Calculated properties

one-shot HSE06 on r2SCAN+rVV10 orbitals and geometries predicts that a free-standing Hf0.5Zr0.5O2 slab (parent phase: monoclinic P21/c, orientation: (101), cation layers: 12) (bare, with alternating planes of hafnium and zirconium) (remark: not checked against measurements) has a specific surface energy (mean of both faces) of 1.63 J m-2 and an energy measured from that of the bulk P21/c monoclinic structure of 349.3 meV per cation.